r²SCAN predicts that tungsten on the Si sublattice at the Σ11 (113)[1-10] symmetric tilt grain boundary in fluorite CoSi2 (1.07 solute atoms per nm²) has a minimum W-Co distance of 2.33 Å, a minimum W-Si distance of 2.58 Å and an increase in normal expansion over the pure, solute-free grain boundary of 0.02 Å.
HSE gives ZrO2 in the polar orthorhombic Pca2_1 structure with Gd replacing 6.25% and Ge replacing 3.12% of the cations, charge-balanced by vacancies on 1.56% of the O sites (stress-free, one quasi-random Zr29Gd2GeO63 cell, single domain, axis 1 the long one and 3 along the polarization as counted from fluorite) (remark: not checked against measurements; functionals disagree widely) a d33 piezoelectric coefficient of -0.4 pm/V and an effective piezoelectric coefficient d33,f of a clamped film along c of -1.84 pm/V.
B3LYP-D4/C-PCM predicts that Si–Si scission by aqueous NH4⁺/HF2⁻ in Si(SiH3)2(OH)-SiH3 (Si cluster model) (3 further explicit waters, etchant at 1 mol/L, its parts already together, associative path) (remark: this method missed its lab check) has a Gibbs free energy increase at 25 °C between the two points that define the ωB97M-V barrier of 106.1 kJ/mol.
r2SCAN with semicore states gives an O atom (bonded to 2 In and 1 Ga at 1.90 to 2.14 Å) in amorphous In-Ga-Zn oxide (In:Ga:Zn = 5:1:3) (defect-free, quenched sample 3) (remark: such values missed their lab check; a learned potential made the glass) a ¹⁷O quadrupolar coupling constant C_Q of -3.90 MHz.
DD-r2SCAN predicts that C replacing N (C_N) in beta-N4Si3 (P63/m) (on the N site with 3 Si neighbours at a mean 1.74 Å, net spin 1 μB at charge 0 and 0 μB at charge -1, in a metastable form at charge 0) (remark: such barriers missed their lab check, and real ones can be far lower) has a Marcus barrier for valence-band hole capture by the -1 charge state of 0.95 eV.
r2SCAN molecular dynamics predicts that the Si knock-on in Si (Fd-3m) (bonded to 4 Si, 144-atom cell at 0 K, kicked along [-0.17 -0.23 1], 39° from pointing at a bonded neighbour, on a line that passes 1.5 Å from the Si atom 1.8 Å ahead, one trajectory after a recoil of 20.6 eV) has a ΔE_pot at 37.35 fs (relative to the pristine crystal) of 10.95 eV, a ΔE_pot at 56.64 fs (relative to the pristine crystal) of 13.76 eV and a ΔE_pot at 84.35 fs (relative to the pristine crystal) of 16.97 eV.
ωB97M-V/SMD//B3LYP-D4 with no outer waters predicts that water-solvated CH2N4 (singlet, protonated at ring N; ligand, in any protonation state: tetrazolate) has a HOMO level of -11.081 eV, a lowest virtual orbital energy ε_L (possibly a diffuse state) of 1.472 eV, a solvation energy from a continuum solvent model of -57.6 kJ/mol and a molecular dipole moment of 7.49 D.
r2SCAN-D4//ωB97X-D3(BJ) predicts that the gas-phase dissociative ionization e⁻ + RuCp(CO)2 → RuCp(CO) + CO⁺ + 2 e⁻ (remark: not checked against measurements) has a thermochemical threshold at 0 K of 16.44 eV.
ωB97X-D3(BJ) gives gaseous Ir(C2H5)(acac)I (acac: acetylacetonate) a μ of 6.79 D.
ωB97M-V//ωB97X-D3(BJ) predicts that gaseous 4-MeC6H4NH2 (name: 4-methylaniline) has an E(cation//cation) − E(cation//neutral) of -0.37 eV.
r²SCAN gives Cl substituting for Co at the coincidence interface of Si-terminated CoSi2(111) with N-terminated wurtzite AlN(000-1) (substituting on the most open Co site, one solute atom per 1.10 nm², matched at 9:13 surface cells, rotated by 13.9°, AlN strained by 0.7% and 0.7%) (remark: not checked against measurements; an idealized interface, with no sites tried inside the AlN; the solute relaxes over 1 Å off that site) a segregation energy from substitutional solution in the CoSi2 bulk (negative when the solute is bound) of -1.09 eV.
r²SCAN gives a Ga atom (bonded to 4 O; 3.91 Å from the defect) at an O vacancy holding two H (charge +2; as one H on metal and a hydroxyl; the missing O was bonded to 4 In; nearest metals In at 2.0 Å, In at 2.3 Å, In at 2.4 Å, In at 2.7 Å and In at 3.6 Å) in amorphous InGaZnO_x (In/Ga/Zn molar ratio 2/1/1) (remark: such values missed their lab check; a learned potential made the glass) a nuclear quadrupole coupling constant C_Q of ⁷¹Ga of 21.3 MHz and an asymmetry parameter η of the electric field gradient tensor of 0.06.
r²SCAN gives the S-H pair (S_O–H_i) in beta-Ga2O3 (charge +1, at a 3-fold site of O, C1 symmetry, local vibrational mode: the 2nd highest of 2, a bend or wag of H across its bond to O) (remark: the structure may be metastable in r2SCAN) a harmonic wavenumber shift Δν for ¹⁸O-for-¹⁶O substitution at one oxygen atom 0.98 Å from the defect's hydrogen of -2.5 1/cm.
r2SCAN+rVV10 gives cubic (zinc blende) Al0.67Sc0.33N with 8.33% cation substitution by Be and 8.33% anion substitution by O (stress-free, one quasi-random Al28Sc16Be4N44O4 cell) (remark: not checked against measurements) an energy above the wurtzite phase of 107.8 meV per formula unit.
LDA + Kubo-Greenwood on PBEsol geometries predicts that randomly located oxygen interstitial defects (O_i) in Ru (P63/mmc) (3.1 per 100 lattice sites, atoms at rest, averaged over directions) (remark: not checked against measurements) has a ρ_0 of 18.7 μΩ-cm and a concentration-normalised residual resistivity of the defects of 6.0 μΩ cm per % of sites.
B2GP-PLYP-D3(BJ)//ωB97X-D3(BJ) predicts that the gas-phase dissociative electron attachment e⁻ + SnMeEt → SnMe⁻ + C2H5 (remark: not checked against measurements) has a thermochemical threshold at 0 K of 1.31 eV.